First-principles data

The (001) surface of CaGaAl2 in Pnma (16.9 Å film) was studied in DFT (r2SCAN) (remark: doubtful), where its DOS within ~0.2 eV of EF equals 0.324 states/eV per atom.